Cu2HgSSiTe3 [Cm]
functional: r2SCAN
enthalpy of mixing ΔH_mix from the I-42m end members Cu2HgSiTe4 and Cu2HgSiS4: 23.85 meV per atom